Computed values

BaAuGa3 [I4mm] by r2SCAN meta-GGA -> shear modulus 31.7 GPa, Young's modulus 81.3 GPa, Poisson ratio 0.28, density 7.98 g/cm³, hydrostatic bulk modulus 62.2 GPa, universal anisotropy index 0.31
Ga<sub>2</sub>AuPtSr [P4/nmm, No. 129] by r2SCAN meta-GGA (remark: elastically unstable) -> elastic constant (C11) 107 GPa, elastic constant (C12) 41.6 GPa, elastic constant (C13) 88.5 GPa, elastic constant (C33) 108 GPa, elastic constant (C44) 36.2 GPa, elastic constant (C66) -5.8 GPa
NaLiTcBr6 [P-31c] by r2SCAN+rVV10 -> formation energy -1.10 eV/atom
Zn<sub>3</sub>AgY<sub>2</sub> [Fmmm, No. 69] by r2SCAN meta-GGA -> reflectance (450 nm) 36 %, reflectance (550 nm) 61 %, reflectance (633 nm) 69 %, reflectance (650 nm) 69 %